Computed values

| Crystal | Space group | Case | Method | Remark | Lattice thermal conductivity within one 100 nm grain (a) [W/(m K)] | Lattice thermal conductivity within one 100 nm grain (b) [W/(m K)] | Lattice thermal conductivity within one 100 nm grain (c) [W/(m K)] |
|---|---|---|---|---|---|---|---|
| ZnCu<sub>2</sub>SiTeSe<sub>3</sub> | No. 8 | at 600 K | r2SCAN | - | 1.5 | 1.5 | 1.3 |
| TeSe<sub>5</sub> | No. 5 | at 300 K | r2SCAN+rVV10 | - | 0.67 | 0.81 | 2.2 |
| SrVO(PO4) | C2/c | at 600 K | r2SCAN+U | - | 2.0 | 1.9 | 2.4 |
| GaMg<sub>2</sub>CuS<sub>4</sub> | No. 121 | at 600 K | r2SCAN | - | 2.2 | 2.2 | 1.7 |
| zirconium disulfide | No. 166 | at 300 K | r2SCAN+rVV10 | - | 8.3 | 8.3 | 1.3 |
| AgCuScF6 | C2/c | at 300 K | r2SCAN | - | 1.1 | 1.2 | 0.68 |
| Ga<sub>2</sub>CuAsTe<sub>2</sub> | No. 119 | at 600 K | r2SCAN+rVV10 | - | 4.2 | 4.2 | 2.3 |
| ZrCr<sub>2</sub>S<sub>4</sub> | No. 12 | at 600 K | r2SCAN | metallic, and in good metals electrons carry most of the heat; the lattice part leaves out scattering by electrons, so may be too high | 1.6 | 2.2 | 1.4 |
| Mo<sub>2</sub>NdTlO<sub>8</sub> | No. 126 | at 300 K | r2SCAN | - | 1.0 | 1.0 | 1.2 |
| VSrO<sub>3</sub> | No. 2 | at 600 K | r2SCAN+U | - | 1.9 | 1.2 | 1.2 |
| strontium manganese pyrophosphate | No. 14 | at 600 K | r2SCAN+U | - | 1.3 | 1.4 | 1.0 |
| AuAgSr<sub>2</sub>O<sub>4</sub> | No. 12 | at 300 K | r2SCAN | - | 5.5 | 3.5 | 3.5 |
| PdZn<sub>2</sub>O<sub>4</sub> | No. 91 | at 600 K | r2SCAN | - | 4.1 | 4.1 | 4.6 |
| ErAgW2O8 | C2/m | at 300 K | r2SCAN | - | 1.3 | 1.2 | 1.2 |
| gold(I) bromide | No. 138 | at 300 K | r2SCAN+rVV10 | - | 1.0 | 1.0 | 0.23 |
| lanthanum(III) molybdate | No. 15 | at 600 K | r2SCAN | - | 1.1 | 1.0 | 0.94 |